Formula; Case; Method; Vertical position of Rh above the clean surface's outermost atoms [Å]; Displacement Δr of Rh from its nominal lattice site [Å]; Closest rhodium–silicon contact distance [Å]; Closest rhodium–titanium contact distance [Å]; Bader charge of the rhodium atom [e]; Largest atomic displacement in the host lattice [Å]
TiSi(210) slab with one Rh atom substituted at the Si site 5.0 Å below its Si/Ti-terminated surface; setting with a > c > b; rev-vdW-DF2; -4.85; 0.14; 2.40; 2.54; -1.64; 0.12